SnPtTe4 [P2/m, #10] (biaxial ε∥ = -2%, (010) plane) was studied in rev-vdW-DF2, where its lattice constant a equals 5.404 Å, its lattice constant b equals 4.220 Å, its lattice constant c equals 7.151 Å, its density equals 8.392 g/cm³, its mean distance to the nearest neighbour equals 2.774 Å and its shortest distance from Sn to its first shell of neighbours equals 2.935 Å.

Within PBE, a 2D slab of InGaSe2 is found to have a mean in-plane Young's modulus of the sheet of 53.56 N/m.

Within LDA, BP [P-6m2] is found to have an elastic constant C33 of 25.97 GPa, an elastic constant C44 of 6.63 GPa and a Poisson's ratio (Hill average) of 0.230. Experimentally, BP (F-43m) has a Poisson's ratio of 0.19.

Within r²SCAN+D3(BJ), InGaSb2 [P3m1, #156] is found to have a volume of 31.5 Å³/atom.

Sc4InN5 [Immm, #71] was studied in PBEsol, where its hole mass (harmonic mean over directions) equals 0.459 m_e.

Within PET-MAD-S 1.6+D3(BJ) (machine-learned potential), In2AlP2Sb [Imm2, #44] (+1% strain applied along the [001] axis) is found to have an energy relative to the unstrained cell of 0.387 meV/atom and a uniaxial stress, positive in tension of 0.496 GPa.

Within HSE06, a 2D slab of WTe2 is found to have a calculated band gap of 1.67 eV.

Ba2ZrTiO6 [Fm-3m, #225] (biaxial ε∥ = +0.5%, (001) plane) was studied in PBEsol (remark: without LO-TO splitting), where its highest zone-center phonon frequency equals 773 cm-1.